Compound; System; Functional; Remark; Electron affinity [eV]
aluminium nitride (AlN); atomically thin sheet; DFT-PBE; -; 2.25
Bi3SbS3Te3; atomically thin sheet, -2% biaxial strain in its plane; DFT-PBE; doubtful; 4.59
plumbous oxide (PbO); atomically thin sheet, +1.5% uniaxial strain in its plane, at right angles to a shortest lattice vector; DFT (LDA); -; 2.39
indium(II) sulfide (InS); atomically thin sheet, +1.5% uniaxial strain along a shortest lattice vector; r²SCAN+D3(BJ); -; 4.35